Calculated properties

Q: What does PBEsol give for rock-salt ZrC (space group Fm-3m) (+1.12% shear strain between [110] and [001])?
A: The mean NN distance is 2.334 angstrom, the minimum distance from Zr to its nearest neighbors is 2.334 angstrom and the longest Zr bond length in the first coordination shell is 2.335 angstrom.

Task: estimate the PBEsol result for tetragonal ordered ZnS0.5Se0.5 (space group #115) (under biaxial strain of +4.5% in the (001) plane, other dimensions fixed).
Answer: mean NN distance 2.430 angstrom, minimum distance from Zn to its nearest neighbors 2.410 angstrom and longest Zn bond length in the first coordination shell 2.490 angstrom

Q: What does PBEsol give for face-centered cubic Pt ([110]–[001] shear strain: +2.4%)?
A: The mean NN distance is 2.747 angstrom, the minimum distance from Pt to its nearest neighbors is 2.747 angstrom and the longest Pt bond length in the first coordination shell is 2.794 angstrom.

Q: What does r2SCAN give for tetragonal ordered Cd0.5Zn0.5O (space group #141) (using the MgZnO2 cell parameters)?
A: The mean NN distance is 2.001 angstrom and the average distance from the Cd site to its 6 nearest neighbors is 2.180 angstrom.

Task: estimate the PBEsol result for cubic AlPt (space group #221) (using the ScPt cell parameters).
Answer: mean NN distance 2.824 angstrom and average distance from the Al site to its 8 nearest neighbors 2.824 angstrom

Task: estimate the PBEsol result for trigonal ZrGeC2 (space group #156) (using the ZrSiC2 cell parameters).
Answer: mean NN distance 1.989 angstrom and average distance from the Ge site to its 4 nearest neighbors 1.994 angstrom

Task: estimate the r2SCAN result for cubic TiTaCu2 (space group #225) (using the TiTaMo2 cell parameters).
Answer: mean NN distance 2.760 angstrom and average distance from the Cu site to its 8 nearest neighbors 2.760 angstrom

Task: estimate the PBEsol result for trigonal ordered Mg0.5Cd0.5Se (space group #156) (using the MgZnSe2 cell parameters).
Answer: mean NN distance 2.491 angstrom and average distance from the Cd site to its 4 nearest neighbors 2.543 angstrom

Q: What does PBEsol give for cubic NiCu3 (space group #221) (using the PtCu3 cell parameters)?
A: The mean NN distance is 2.588 angstrom and the average distance from the Ni site to its 12 nearest neighbors is 2.588 angstrom.

Task: estimate the PBEsol result for tetragonal HfNb2N3 (space group #139) (using the HfZr2N3 cell parameters).
Answer: mean NN distance 2.204 angstrom and average distance from the Nb site to its 6 nearest neighbors 2.287 angstrom

Task: estimate the PBEsol result for rhombohedral RbYS2 (space group #166) (under biaxial strain of +1.6% in the (0001) plane, other dimensions fixed).
Answer: mean NN distance 2.903 angstrom, minimum distance from S to its nearest neighbors 2.765 angstrom and longest S bond length in the first coordination shell 2.765 angstrom

Task: estimate the PBEsol result for rhombohedral TaVWC2 (space group #160) (using the HfVWC2 cell parameters).
Answer: mean NN distance 2.131 angstrom and average distance from the Ta site to its 3 nearest neighbors 2.155 angstrom